DFT results

crystal  symmetry  lab value  theory  E_f [eV per atom]
HfGeSi  #63  -  optB86b-vdW  -0.54
Cu2SiTe3  #58  -  HSE06  -0.16
Ni3Ge4  #12  -  r²SCAN  -0.19
ordered CsCd0.5Zn0.5AuTe2  #21  -  r2SCANh  -0.75
Na3LaN  #123  -  r²SCAN  -0.56
Sr2LaV2O7  I4/mmm  -  r²SCAN  -3.15
dehydroxylated pyrophyllite (Al2Si4O11)  #2  -  r2SCAN+D4  -3.10
TiSi2N4  P63/mmc  -  HSE06  -1.15
PtGeS  #29  -  r2SCAN+rVV10  -0.69
TiTa4Ge3  #140  -  r²SCAN  -0.52
InSbSi2Se6  #163  -  r2SCAN+rVV10  -0.49
GeSe2 (germanium diselenide)  #164  GeSe2 (phase not stated): formation enthalpy = -93.2 kJ/mol (single crystal, 298.15 K, mean of two discrepant calorimetric methods, uncertainty 12 kJ/mol, fluorine combustion)  r2SCAN+rVV10  -0.17
delta-TaN  Fm-3m  TaN (phase not stated): formation enthalpy = -58.2 kcal/mol (298 K)  r²SCAN  -0.96
Cs3LiMgSe2I2  I-4m2  -  r2SCAN+rVV10  -1.65
InSiAsO6  #10  -  HSE06  -1.91
ordered Hg1.5Zn0.5AsBr  #7  -  r²SCAN  -0.38
CuAlSi2As4  Pc  -  r²SCAN  -0.23
Tl4BaTe7  #5  -  r2SCAN+rVV10  -0.44
TiV2O7  #5  -  r2SCAN+U  -2.57
Ta8WRe3Au12  P4/mmm  -  r²SCAN  -0.10
Mg2NiGa  #216  -  r²SCAN  -0.12
CaPd6AgN  #216  -  r²SCAN  -0.19
Hf2S (dihafnium sulfide)  #194  -  rev-vdW-DF2  -1.02
RuOsB2  #187  -  r²SCAN  -0.31
Sc5Zr2TiN8  #139  -  r²SCAN  -2.11
NaYVWO6  P21  -  r2SCANh  -2.84
Ba2WO5  #62  -  r²SCAN  -2.95
In3S4  #156  -  PBEsol  -0.56
AlNb3O8  #115  -  r²SCAN  -2.83
NiPdO2  R-3m  -  r²SCAN  -0.90
Li2CaSi4S4  #164  -  r2SCAN+rVV10  -1.02
Y2TeI2  #166  -  r2SCAN+rVV10  -1.51